First-principles data

When Al6CuPt2 [I4/mmm] (+1.5% equibiaxial strain in (001), other strain components zero) is calculated with EAM (force field), the min. optical phonon freq. at Γ (imag. as negative) is -45.27 1/cm.
We ran r²SCAN on Al2YLaO6 [R32] ((0001) in-plane biaxial strain of -1.2%) and found that its theoretical E_gap is 5.10 eV.
When Os2ReYSi2 [Cmmm] (under 3 GPa) is calculated with PBE, the longest Os–X distance (X = first-shell neighbor) is 2.771 Å and the change in cell volume is -1.351 %.
We ran PBE on Mn3O4 [I41/amd] (-2.25% uniaxial strain along [001]) (remark: not the ground state) and found that its lattice parameter a is 5.863 Å, its lattice parameter c is 9.398 Å, its calculated density is 4.705 g cm⁻³, its mean nearest-neighbor separation is 1.969 Å, its shortest O nearest-neighbour distance is 1.958 Å and its longest O–X distance (X = first-shell neighbor) is 2.030 Å. In experiments on unstrained Mn3O4 (hausmannite, I41/amd), a = 5.76, c = 9.46 Å and the density is 4.7 g/cm³ (printed as specific gravity).
When Co3Pt [Pm-3m] is calculated with PBEsol (remark: without LO-TO splitting), the highest optical phonon frequency at Γ is 222 1/cm.
We ran PBEsol on Si5Ge3 [P-43m] and found that its min. optical phonon freq. at Γ (imag. as negative) is 92.71 1/cm.
We ran PBEsol on chalcopyrite ZnSiAs2 (-3% equibiaxial strain in (001), other strain components zero) and found that its mean nearest-neighbor separation is 2.342 Å, its shortest Zn nearest-neighbour distance is 2.382 Å and its longest Zn–X distance (X = first-shell neighbor) is 2.382 Å.
When FeTeSe [Pmn21] (+1.5% uniaxial deformation along [010], cell otherwise fixed) is calculated with PET-OMat-S (machine-learned potential) (remark: without LO-TO splitting), the highest optical phonon frequency at Γ is 268 1/cm.
We ran PBE on BiAu2SbSe4 [Cc] and found that its mean atomic volume is 32.1 Å3/atom.
When Al3GaS6 [R3] is calculated with SCAN, the m_e* is 0.72 m0.
When NaKH2Te2 [Pm] (under uniaxial strain of +1.2% in the [010] direction) is calculated with HSE06@PBE, the theoretical E_gap is 2.89 eV.
When HfAl2SrO6 [P4/mmm] is calculated with r2SCAN+rVV10, the formation enthalpy is -3.28 eV atom⁻¹.